First-principles data

Compound & Symmetry & System & Functional & Remark & Result \\
\hline
monoclinic hafnium oxide & P2$_{1}$/c & O-site N next to O-site N, 3-fold Hf-coordinated O site (mean distance 2.08 Å) and 3-fold Hf-coordinated O site (mean distance 2.08 Å), total magnetic moment 0 μB for q = 0 and 1 μB for q = -1, metastable configuration for q = -1 & HSE06 & it has rearranged away from the named sites; one charge is never the lowest (negative U); the host also self-traps holes; such values missed their lab check & FWHM at 0 K of the luminescence from hole capture by a centre of charge -1 0.51 eV \\
α-quartz SiO$_{2}$(0001) surface with 9.7 geminal OH groups per nm² & - & etch step (*O)2SiF2 + HCl(g) + NH3(g) → (*O)SiClF2 + *OH + NH3(g) (HCl breaking the Si-O back bond, with NH3 as the proton's relay), computational cell spanning 1.44 nm² in the surface plane & rev-vdW-DF2//r2SCAN+rVV10 & not checked against measurements & ΣE(isolated products) − ΣE(isolated reactants) 0.67 eV; reaction energy ΔE at the most favourable site found (isolated reactants to isolated products) 0.22 eV; energy of the adsorbed products relative to the separated reactants 0.13 eV \\